Calculated properties

We ran r2SCAN+rVV10 on CdMg3Po4 (P-43m) and found that its mean atoms-in-molecules (AIM) charge on Mg is 1.56 e, its mean atoms-in-molecules (AIM) charge on Cd is 0.52 e and its mean atoms-in-molecules (AIM) charge on Po is -1.30 e. When PdNi3Zr2HfAs4 (Pm) is calculated with r2SCAN, the mean atoms-in-molecules (AIM) charge on Hf is 1.64 e, the mean atoms-in-molecules (AIM) charge on Zr is 1.65 e, the mean atoms-in-molecules (AIM) charge on Ni is -0.22 e, the mean atoms-in-molecules (AIM) charge on Pd is -0.43 e and the mean atoms-in-molecules (AIM) charge on As is -0.96 e. We ran r2SCAN on Sn2AuPd2 (P3m1) and found that its mean atoms-in-molecules (AIM) charge on Pd is -0.44 e, its mean atoms-in-molecules (AIM) charge on Au is -0.51 e and its mean atoms-in-molecules (AIM) charge on Sn is 0.70 e. When MnGe2F6 (P21/c) is calculated with r2SCAN+U, the mean atoms-in-molecules (AIM) charge on Mn is 1.68 e, the mean atoms-in-molecules (AIM) charge on Ge is 1.50 e and the mean atoms-in-molecules (AIM) charge on F is -0.78 e.